{"formula": "β-silicon nitride", "case": "(C_N + B_Si) complex, charge +2, C1 symmetry, local vibrational mode: the highest of 3, mainly a stretch of N-C", "xc": "HSE06 at r2SCAN's lattice", "vibrational frequency in the harmonic approximation [cm-1]": 1384}
{"formula": "InGaZnO4 (amorphous, quench rate = 270 K/ps)", "case": "Ga atom (bonded to 4 O; 3.03 Å from the defect) at interstitial H (charge -1; as a hydroxyl; nearest metals Ga at 2.5 Å, Zn at 2.6 Å, Ga at 2.6 Å, In at 2.8 Å and Ga at 3.0 Å)", "xc": "r2SCAN", "remark": "not checked against measurements; a learned potential made the glass; metals trap two of the electrons, and in HSE06 such forms are almost never as stable as charge +1; includes a lasting rearrangement of the glass; without the cell's charged background, about 0.2 eV higher per unit of positive charge; with the core hole its sign may differ", "initial-state ΔBE(Ga 1s) vs. the Ga mean in the defect-free film [eV]": 0.22, "defect-induced initial-state shift in the Ga 1s binding energy of the same atom [eV]": 0.31}
{"formula": "gaseous CoCl(OH)", "case": "name: chloro(hydroxo)cobalt", "xc": "ωB97X-D3(BJ)", "ZPE [eV]": 0.363}
{"formula": "zinc-blende GaSb", "sg": "F-43m", "case": "Al on Ga's site, neutral, 1e20 defects/cm³", "xc": "r2SCAN + T-matrix and Boltzmann transport", "remark": "this method missed its lab check", "average phonon-defect relaxation rate 1/τ at 0.5 THz, force-constant change only [ns⁻¹]": 0.00053, "average phonon-defect relaxation rate 1/τ at 1 THz, force-constant change only [ns⁻¹]": 0.017, "average phonon-defect relaxation rate 1/τ at 1.5 THz, force-constant change only [ns⁻¹]": 0.46, "average phonon-defect relaxation rate 1/τ at 2 THz, force-constant change only [ns⁻¹]": 1.4, "average phonon-defect relaxation rate 1/τ at 3 THz, force-constant change only [ns⁻¹]": 0.082}
{"formula": "a-Al2O3 slab with 7.2 surface OH per nm²", "case": "reaction C6H4N3* + H2 → benzotriazole + H* at a full inhibitor layer of benzotriazole (bound by benzotriazole + OH* → C6H4N3* + H2O; 3.6 per nm²), in-plane cell area 1.11 nm²", "xc": "rev-vdW-DF2//r2SCAN+rVV10", "remark": "r2SCAN+rVV10 missed its lab check on layers' densities and losses; one patch of a glass that a learned potential made; other bonds change too; the slab has a lower form", "ETS relative to the separated reactants [eV]": 1.54, "adsorbed-product state energy with respect to the isolated reactants [eV]": 0.54, "ΔE, separated reactants → separated products [eV]": 1.82, "E_des of the gaseous product [eV]": 1.28}
{"formula": "gaseous FeF(CO)", "case": "name: carbonylfluoroiron", "xc": "ωB97X-D3(BJ)", "Hirshfeld charge on Fe [e]": 0.42, "Hirshfeld charge on F [e]": -0.38, "net Hirshfeld charge on coordinated CO [e]": -0.04, "Hirshfeld spin on Fe": 3.12, "Hirshfeld spin on F": 0.03, "Hirshfeld spin density on the CO ligand": -0.15}
{"formula": "gas-phase dissociation Se(SiMe3) → Se + SiMe3", "xc": "PBE0-D3(BJ)//ωB97X-D3(BJ)", "remark": "not checked against measurements", "ΔE_diss(0 K) [eV]": 3.45}
{"formula": "amorphous In-Ga-Zn oxide (In:Ga:Zn = 4:1:1)", "case": "In atom (bonded to 5 O; 2.59 Å from the defect) at interstitial H (charge +1; as a hydroxyl; nearest metals In at 2.6 Å, In at 2.6 Å, In at 2.7 Å, In at 3.2 Å and In at 3.5 Å)", "xc": "r2SCAN", "remark": "not checked against measurements; a learned potential made the glass; the structure isn't a minimum in HSE06; without the cell's charged background, about 0.2 eV higher per unit of positive charge; with the core hole its sign may differ", "initial-state ΔBE(In 1s) vs. the In mean in the defect-free film [eV]": 0.14, "defect-induced initial-state shift in the In 1s binding energy of the same atom [eV]": 0.08}
{"formula": "amorphous SiO2 surface with OH at an areal density of 4.1 nm⁻²", "case": "Al atom (bonded to 3 N, and to O of the surface) of intact adsorbed Al(NMe2)3, at a coverage of 0.69/nm²", "xc": "r2SCAN on r2SCAN+rVV10 geometries", "remark": "one small patch, and a learned potential made the glass; the surface is metastable, as it has a lower form; at best metastable, as a reacted form is lower", "initial-state Bader charge of Al (no core hole) [e]": 2.42, "net Bader charge of the core-ionized aluminum atom, core-hole charge included [e]": 2.75, "screening electrons gained by the adsorbate with the core hole (Bader count, which overstates charge transfer)": 0.17}
{"formula": "amorphous silicon oxycarbide with 9% C and no H (modelled as Si42C10O64)", "case": "reaction Si-O + NH3 → Si-NH2 + H-O of one molecule with one Si-O bond, at one 1.66 Å bond picked as typical, with the attacked Si bonded to 3 O and 1 C, and the leaving O to 2 Si at an angle of 129° to the bond, at the transition state", "xc": "r2SCAN+rVV10", "remark": "the glass is a bond-switching model", "imaginary frequency (rest of the glass fixed) [cm-1]": 117, "interatomic distance from the attacked Si center to the leaving-group O [Å]": 2.50, "d(Si–N) between the attacked atom and the N from the molecule [Å]": 1.84, "N(molecule)–H(transferred) distance [Å]": 1.09, "distance of the transferred hydrogen atom from the leaving oxygen atom [Å]": 1.43}
{"formula": "Ru atom occupying an Ti site in amorphous TiSi", "case": "mean across local environments, one per site", "xc": "r2SCAN", "remark": "not checked against measurements; a learned potential made the glass; some hops differ from the host atom's; sites were chosen for an easy hop of the host's atom", "vacancy binding energy, Eb, with a neighbouring Ti vacancy (positive if attractive) [eV]": -0.17, "relative activation energy for vacancy hopping vs Ti (barrier difference less binding) [eV]": 0.13}
{"formula": "(2×1)-reconstructed Si(100) surface with each dimer atom capped by a single F", "case": "etch step F2(g) → F (on a further Si and a further Si) + F (on the site's neighbour Si), with the surface's Si-Si parted (the first reaction of F2 near the Si-Si back bond of (*Si)2(*SiF)SiF; biaxially strained by +2%), A_cell = 1.23 nm²", "xc": "r2SCAN+rVV10", "remark": "not checked against measurements", "ΔE_rxn from isolated reactants to product [eV]": -6.01}
{"formula": "N(CH3)2(a) → CH3NCH2(a) + H(a) on the Si-terminated (10-12) face of NbSi2", "xc": "rev-vdW-DF2", "breaking C-H bond distance at the TS [Å]": 1.50, "ν_imag of the transition state (magnitude, slab frozen) [cm-1]": 1032, "Bader charge on the adsorbate in the transition state (net) [e]": -0.88, "ΔE_ZPE‡ for the forward reaction [eV]": -0.17}
{"formula": "hydroxylated m-ZrO2(-111) with 4.5 × 10¹⁴ bridging OH/cm²", "case": "inhibitor layer of acetylacetone (enol) (bound by Hacac + OH* → C5H7O2* + H2O), in-plane cell area 1.33 nm²", "xc": "optB88-vdW//r2SCAN+rVV10", "remark": "r2SCAN+rVV10 missed its lab check on layers' densities and losses", "reaction energy per additional molecule on increasing the coverage from 0 to 0.8 nm⁻² [eV]": -0.98, "reaction energy per additional molecule on increasing the coverage from 0.8 to 1.5 nm⁻² [eV]": -1.03, "reaction energy per additional molecule on increasing the coverage from 1.5 to 2.3 nm⁻² [eV]": -1.07, "reaction energy per additional molecule on increasing the coverage from 2.3 to 3 nm⁻² [eV]": -0.57, "reaction energy per additional molecule on increasing the coverage from 3 to 3.8 nm⁻² [eV]": 0.31}
{"formula": "monoclinic hafnia", "sg": "P2_1/c", "case": "As_Hf, BTE-RTA, T = 300 K, q = -1, n_def = 1e20 cm⁻³, carrier-phonon scattering not included", "xc": "r2SCAN + T-matrix and Boltzmann transport", "remark": "this method missed its lab check on dopants that give free carriers; the defect's scattering is probably a little low; the host's anharmonic force constants fit less well than usual", "frequency below which phonons carry 50% of the heat [THz]": 2.2, "phonon mean-free-path threshold below which 50% of heat conduction occurs [nm]": 41}
{"formula": "(001)-oriented polar orthorhombic ZrO2 (space group Pca2_1) between short-circuited (0001)-oriented titanium electrodes", "case": "8 cation layers, hexagonal close-packed Ti strained into lattice match with the film, sharp-interface monodomain model, P relative to Fm-3m fluorite", "xc": "r2SCAN+rVV10", "remark": "not checked against measurements; the film became distorted at an interface", "out-of-plane zero-field polarization of the structure at the film center, relative to cubic fluorite [μC/cm2]": 51.0, "mid-film electric displacement [μC/cm2]": 50.8, "out-of-plane lattice strain in the center of the film relative to bulk under the same in-plane strain [%]": 0.2, "mean out-of-plane polar cation–anion displacement δz in the bulk crystal [Å]": 0.29}
{"formula": "the gas-phase abstraction Zn(CH3)2 + CH3 → Zn(CH2)(CH3) + CH4", "xc": "r2SCAN-D4//ωB97X-D3(BJ)", "remark": "the same calculation in ωB97M-V missed its lab check on activation energies", "enthalpy barrier at 298 K with respect to the free reactants on the doublet potential energy surface [kJ/mol]": 36.7}
{"formula": "amorphous Ga-Zn oxide (Ga:Zn = 5:1)", "case": "O atom (bonded to 3 Ga and 1 Zn; 1.98 Å from the defect) at an O vacancy holding one H (charge +1; as H on metal; the missing O was bonded to 3 Ga; nearest metals Ga at 1.8 Å, Ga at 2.0 Å, Ga at 2.0 Å, Zn at 3.2 Å and Ga at 3.4 Å)", "xc": "LAK on r2SCAN geometries", "remark": "such values missed their lab check; a learned potential made the glass; includes a lasting rearrangement of the glass", "nuclear quadrupole coupling constant C_Q of ¹⁷O [MHz]": 1.97}
{"formula": "Al substituting for Co at the coincidence interface of Si-terminated CoSi2(111) with two sheets of graphene", "case": "one solute in every 1.10 nm², 3:7 surface cells coincident, 10.9° twist, graphene lattice strained by 0.1% and 0.1%", "xc": "r2SCAN+rVV10", "remark": "not checked against measurements; an idealized interface, with no sites tried inside the graphene", "substitutional-solute segregation energy to the CoSi2 fracture surface from bulk CoSi2 (negative for favorable segregation) [eV]": -1.69}
{"formula": "hydrogenated a-Si containing 10 atomic percent hydrogen (represented by H12Si108)", "case": "one H2O molecule, guest in the ring of 8 Si forming one cell's bottleneck, centered 1.77 Å from the nearest atom of the guest-free glass, with a closest O–Si contact of 1.91 Å", "xc": "transition-state theory on r2SCAN+rVV10", "remark": "not checked against measurements; a learned potential made the glass; bonds of the glass change; may hold only below about 10^4 Pa; for the intact gas, which may also react with the glass; a lower path may be missing; uncertain by an order of magnitude or more; a real film may be far more permeable", "log₁₀ gas permeability in mol·m/(m²·s·Pa), that cell, dilute limit, 25 °C": -59.9}
{"formula": "clean Ru(0001)", "case": "(benzene)(1,3-cyclohexadiene)ruthenium adsorbed on a full inhibitor layer of acetylacetone (enol) (bound by Hacac → C5H7O2* + ½ H2; 2.5 per nm²), supercell area 1.57 nm², p_gas = 10 Pa", "xc": "transition-state theory on r2SCAN+rVV10", "remark": "not checked against measurements; with estimated vibrations", "log10 θ_mol,eq (fractional, non-reactive) at 250 °C": -6.3}
{"formula": "gaseous MgCl(SMe)", "case": "name: chloro(methanethiolato)magnesium", "xc": "B2GP-PLYP-D3(BJ)//ωB97X-D3(BJ)", "remark": "not checked against measurements", "ionisation energy (vertical) [eV]": 9.01, "adiabatic ionization energy [eV]": 8.76, "E(neutral) − E(anion) with both at the neutral equilibrium geometry [eV]": 0.26, "adiabatic electron affinity (AEA) [eV]": 0.97, "first VDE of the corresponding monoanion [eV]": 1.65}
{"formula": "Mg5In2", "sg": "Ibam", "case": "crystal structure from r2SCAN, cell edges c, a, b in order of increasing length", "xc": "r2SCAN with spin–orbit coupling", "average Fermi velocity [×10⁵ m/s]": 8.78}
{"formula": "conversion of hexafluoroacetylacetonate and HCOOH to hexafluoroacetylacetone (enol) and HCOO on rhodium (211) (all species adsorbed)", "case": "Hhfac: hexafluoroacetylacetone (enol), hfac: hexafluoroacetylacetonate", "xc": "rev-vdW-DF2", "remark": "not checked against measurements", "ΔEr (each adsorbed species calculated separately) [eV]": -0.68}